Cu(110) (clean surface), ordered monolayer of the phosphonic acid C8H19O3P (R-PO(OH)2 → RPO3H* + ½ H2, R = octyl), 4.46 molecules per nm², 2 per cell / r2SCAN+rVV10 on rev-vdW-DF2 geometries (remark: not checked against measurements; a thicker slab binds a little more weakly) / reaction energy per molecule (from the uncoated surface and the gas, negative if favourable): -2.98 eV
Al(111) (clean surface), ordered monolayer of the sulfonic acid C10H5F17O3S (R-SO3H → RSO3* + ½ H2, R = 1H,1H,2H,2H-perfluorodecyl), 2.9 molecules per nm², 1 per cell / optB88-vdW on rev-vdW-DF2 geometries (remark: not checked against measurements; a thicker slab binds a little more weakly) / reaction energy per molecule (from the uncoated surface and the gas, negative if favourable): -3.32 eV
Pt(111) (clean surface), ordered monolayer of the sulfonic acid C10H5F17O3S (R-SO3H → RSO3* + ½ H2, R = 1H,1H,2H,2H-perfluorodecyl), 3.75 molecules per nm², 1 per cell / BEEF-vdW on rev-vdW-DF2 geometries (remark: not checked against measurements; includes a rearrangement of the surface) / reaction energy per molecule (from the uncoated surface and the gas, negative if favourable): -0.80 eV
uncoated rutile-phase SnO2(110), ordered monolayer of the amine C8H19N (R-NH2 → RNH2*, R = octyl), 4.66 molecules per nm², 2 per cell / optB88-vdW on rev-vdW-DF2 geometries (remark: not checked against measurements; sensitive to the slab's thickness; not every molecule is bonded to the surface) / reaction energy per molecule (from the uncoated surface and the gas, negative if favourable): -2.19 eV
pristine (110) face of NiAl, ordered monolayer of the carboxylic acid C7HF5O2 (R-COOH → RCOO* + ½ H2, R = pentafluorophenyl), 2.89 molecules per nm², 1 per cell / optB88-vdW on rev-vdW-DF2 geometries (remark: not checked against measurements) / reaction energy per molecule (from the uncoated surface and the gas, negative if favourable): -2.12 eV
bare tetragonal SrTiO3(001), SrO-ended, ordered monolayer of the phosphonic acid C6H7O3P (R-PO(OH)2 → RPO3H* + H*, R = phenyl, H* on a surface anion), 3.3 molecules per nm², 1 per cell / rev-vdW-DF2 (remark: not checked against measurements; protons moved, so the layer isn't quite the equation's product) / reaction energy per molecule (from the uncoated surface and the gas, negative if favourable): -3.11 eV / reaction energy per area (from the uncoated surface and the gas, negative if favourable): -10.3 eV/nm²
pristine (10-10) face of GaN, ordered monolayer of the phosphonic acid C2H7O3P (R-PO(OH)2 → RPO3H* + H*, R = ethyl, H* on a surface anion), 4.06 molecules per nm², 2 per cell / optB88-vdW on rev-vdW-DF2 geometries (remark: not checked against measurements; protons moved, so the layer isn't quite the equation's product) / reaction energy per molecule (from the uncoated surface and the gas, negative if favourable): -4.64 eV
bare AlN(10-10), ordered monolayer of the sulfonic acid C8H18O3S (R-SO3H → RSO3* + H*, R = octyl, H* on a surface anion), 2.59 molecules per nm², 2 per cell / optB88-vdW on rev-vdW-DF2 geometries (remark: not checked against measurements) / reaction energy per molecule (from the uncoated surface and the gas, negative if favourable): -5.87 eV
pristine (001) facet of monoclinic-phase HfO2, ordered monolayer of the thiol C11H25NS (R-SH → RS* + H*, R = 11-aminoundecyl, H* on a surface anion), 2.53 molecules per nm², 2 per cell / rev-vdW-DF2 (remark: not checked against measurements; the surface may rebuild to a lower form) / reaction energy per molecule (from the uncoated surface and the gas, negative if favourable): -2.41 eV / reaction energy per area (from the uncoated surface and the gas, negative if favourable): -6.1 eV/nm²
pristine (110) face of RuAl, ordered monolayer of the thiol C12H23F3S (R-SH → RS* + ½ H2, R = 12,12,12-trifluorododecyl), 3.99 molecules per nm², 1 per cell / r2SCAN+rVV10 on rev-vdW-DF2 geometries (remark: not checked against measurements; r2SCAN+rVV10's magnetism here may be an artefact) / reaction energy per molecule (from the uncoated surface and the gas, negative if favourable): -3.35 eV / work function of the uncoated surface: 4.81 eV
bare W(110), ordered monolayer of the carboxylic acid C7H5F9O2 (R-COOH → RCOO* + ½ H2, R = 1H,1H,2H,2H-perfluorohexyl), 2.83 molecules per nm², 1 per cell / r2SCAN+rVV10 on rev-vdW-DF2 geometries (remark: not checked against measurements; a carboxylate has bent over, and binds through its carbon too) / reaction energy per molecule (from the uncoated surface and the gas, negative if favourable): -2.79 eV
bare (101)-oriented anatase TiO2 substrate, ordered monolayer of the phosphonic acid C11H26NO3P (R-PO(OH)2 → RPO3H* + H*, R = 11-aminoundecyl, H* on a surface anion), 3.45 molecules per nm², 2 per cell / rev-vdW-DF2 (remark: not checked against measurements) / reaction energy per molecule (from the uncoated surface and the gas, negative if favourable): -3.04 eV / reaction energy per area (from the uncoated surface and the gas, negative if favourable): -10.5 eV/nm²
Pd(111) (clean surface), ordered monolayer of the amine C18H39N (R-NH2 → RNH2*, R = octadecyl), 4.36 molecules per nm², 2 per cell / r2SCAN+rVV10 on rev-vdW-DF2 geometries (remark: not checked against measurements; r2SCAN+rVV10's magnetism here may be an artefact) / reaction energy per molecule (from the uncoated surface and the gas, negative if favourable): -2.50 eV / work function of the uncoated surface: 5.34 eV
bare RuO2(110), ordered monolayer of the amine C4H11N (R-NH2 → RNH2*, R = butyl), 3.4 molecules per nm², 2 per cell / r2SCAN+rVV10 on rev-vdW-DF2 geometries (remark: not checked against measurements; r2SCAN+rVV10's magnetism here may be an artefact; without spin, though the layer may be magnetic) / reaction energy per molecule (from the uncoated surface and the gas, negative if favourable): -2.28 eV
pristine (001) facet of monoclinic-phase WO3, ordered monolayer of the carboxylic acid C7H5F9O2 (R-COOH → RCOO* + H*, R = 1H,1H,2H,2H-perfluorohexyl, H* on a surface anion), 1.84 molecules per nm², 1 per cell / optB88-vdW on rev-vdW-DF2 geometries (remark: not checked against measurements; protons moved, so the layer isn't quite the equation's product) / reaction energy per molecule (from the uncoated surface and the gas, negative if favourable): -2.04 eV
bare Ru(0001), ordered monolayer of the carboxylic acid C8H8O2 (R-COOH → RCOO* + ½ H2, R = benzyl), 3.97 molecules per nm², 2 per cell / BEEF-vdW on rev-vdW-DF2 geometries (remark: not checked against measurements) / reaction energy per molecule (from the uncoated surface and the gas, negative if favourable): -1.34 eV / work function of the uncoated surface: 5.24 eV
Ag(111) (clean surface), ordered monolayer of the phosphonic acid C12H11O3P (R-PO(OH)2 → RPO3H* + ½ H2, R = biphenyl-4-yl), 4.63 molecules per nm², 2 per cell / optB88-vdW on rev-vdW-DF2 geometries (remark: not checked against measurements) / reaction energy per molecule (from the uncoated surface and the gas, negative if favourable): -2.17 eV
Al2O3(0001) (α phase, clean surface), ordered monolayer of the phosphonic acid C11H26NO3P (R-PO(OH)2 → RPO3H* + H*, R = 11-aminoundecyl, H* on a surface anion), 5.11 molecules per nm², 1 per cell / rev-vdW-DF2 (remark: not checked against measurements; protons moved, so the layer isn't quite the equation's product; includes a rearrangement of the surface) / reaction energy per molecule (from the uncoated surface and the gas, negative if favourable): -4.30 eV / reaction energy per area (from the uncoated surface and the gas, negative if favourable): -22.0 eV/nm²
pristine (100) face of MgO, ordered monolayer of the alcohol C18H38O (R-OH → RO* + H*, R = octadecyl, H* on a surface anion), 3.79 molecules per nm², 1 per cell / BEEF-vdW on rev-vdW-DF2 geometries (remark: not checked against measurements; protons moved, so the layer isn't quite the equation's product) / reaction energy per molecule (from the uncoated surface and the gas, negative if favourable): -1.67 eV
Ir(111) (clean surface), ordered monolayer of the sulfonic acid C12H26O3S (R-SO3H → RSO3* + ½ H2, R = dodecyl), 4.49 molecules per nm², 2 per cell / rev-vdW-DF2 (remark: not checked against measurements; a thicker slab probably binds a little more strongly) / reaction energy per molecule (from the uncoated surface and the gas, negative if favourable): -1.86 eV / reaction energy per area (from the uncoated surface and the gas, negative if favourable): -8.4 eV/nm²
pristine (100) face of TiC, ordered monolayer of the thiol C10H5F17S (R-SH → RS* + ½ H2, R = 1H,1H,2H,2H-perfluorodecyl), 3.06 molecules per nm², 2 per cell / r2SCAN+rVV10 on rev-vdW-DF2 geometries (remark: not checked against measurements) / reaction energy per molecule (from the uncoated surface and the gas, negative if favourable): -1.63 eV / work function of the uncoated surface: 4.55 eV
Ni(111) (clean surface), ordered monolayer of the phosphonic acid C10H6F17O3P (R-PO(OH)2 → RPO3H* + ½ H2, R = 1H,1H,2H,2H-perfluorodecyl), 3.21 molecules per nm², 1 per cell / optB88-vdW on rev-vdW-DF2 geometries (remark: not checked against measurements) / reaction energy per molecule (from the uncoated surface and the gas, negative if favourable): -2.74 eV
uncovered β-Ga2O3 (010) surface, ordered monolayer of the phosphonic acid C12H27O3P (R-PO(OH)2 → RPO3H* + H*, R = dodecyl, H* on a surface anion), 2.91 molecules per nm², 2 per cell / BEEF-vdW on rev-vdW-DF2 geometries (remark: not checked against measurements; the uncoated surface has a lower, rebuilt form; protons moved, so the layer isn't quite the equation's product; includes a rearrangement of the surface) / reaction energy per molecule (from the uncoated surface and the gas, negative if favourable): -3.95 eV
Ta(110) (clean surface), ordered monolayer of the amine C4H11N (R-NH2 → RNH2*, R = butyl), 4.35 molecules per nm², 1 per cell / rev-vdW-DF2 (remark: not checked against measurements) / reaction energy per molecule (from the uncoated surface and the gas, negative if favourable): -1.27 eV / reaction energy per area (from the uncoated surface and the gas, negative if favourable): -5.5 eV/nm² / work function of the uncoated surface: 5.03 eV